DFT results

Within HSE06@PBE, an ultrathin sheet of InGaSSe (space group Cm) (2 layers) is found to have a calculated band gap of 2.04 eV.

The (10-10) surface of 6H-ZnS (7.6 Å film) was studied in HSE06@PBE, where its calculated band gap equals 2.12 eV. Experiment gives bulk ZnS (6H, P63mc) a band gap of 3.84 eV.